Calculated properties

rev-vdW-DF2 predicts that CsRbO (space group R-3m) has an E_form of -1.1 eV/atom.